Formula; Symmetry; System; Functional; Remark; Result
As2SSe2; C2/m, #12; -; rVV10; -; cell volume per atom 24.4 Å3/atom
VIr2Rh; P4/mmm, #123; +2% biaxial (110) strain at constant perpendicular cell length; PET-OMAD-S (machine-learned potential); -; lowest optical-branch frequency at the BZ center (negative for an imaginary mode) 82.17 cm^-1
SnMoO4; I41md; -; MACE-MPA-0 (machine-learned potential); not the ground state; cell volume per atom 12.5 Å3/atom
CdZn3Te2S2; Amm2; -; rev-vdW-DF2; -; mh* (harmonic average over directions) 0.202 mₑ
SrMgCu2; R-3m, #166; -; HISS; -; calculated VBM–CBM gap 0.00 eV
Ba4Y3LuO10; Cm, #8; -1% equibiaxial strain in (010); DSH+SOC; -; calculated VBM–CBM gap 5.52 eV
AsFCl2; Cm; at 6 GPa; rVV10; -; lowest optical-branch frequency at the BZ center (negative for an imaginary mode) 93.46 cm^-1
Pd4Ag3; I4/mmm, #139; lattice fixed to that of Au4Ag3; DFT-LDA; -; electronic density of states near the Fermi level (within about 0.2 eV) 1.032 states/eV per atom
Mg3HgSe4; R-3m, #166; -; GW (G₀W₀@r2SCAN); -; calculated VBM–CBM gap 1.03 eV
VReP2; P-3m1, #164; -; hybrid DFT (HSE06); -; E_form -0.64 eV per atom
Ca3ZnAl3Cd2; P-62m, #189; -; DFT (r2SCAN); -; "basal-plane resistivity due to electron-phonon scattering at room temperature 23.41 μΩ cm; 300 K lattice-scattering resistivity along c 16.49 μΩ cm; λ 0.313; electronic MFP λe (T = 300 K) 9.270 nm"
BaInP; P3m1; -; RPA@r2SCAN; -; E_form -0.78 eV per atom
Sr4Au4BiSb3; P-43m, #215; -; hybrid DFT (HSE06); -; "electronic density of states near the Fermi level (within about 0.4 eV) 0.038 states/eV per atom; alloy formation enthalpy from the F-43m parent compounds SrAuBi and SrAuSb 1.528 meV atom⁻¹"
SrVF6; R-3m, #166; -; revPBE0; without LO-TO splitting; highest Γ-point phonon frequency 632 cm^-1
Al2CO (aluminium monoxycarbide); R-3m, #166; pressurized to 3 GPa; LDA (VWN); -; calculated minimum vertical band gap 0.762 eV
Ba2Cu2CoO2Se2; I4/mmm, #139; -; DFT (PBEsol); without LO-TO splitting; highest Γ-point phonon frequency 446 cm^-1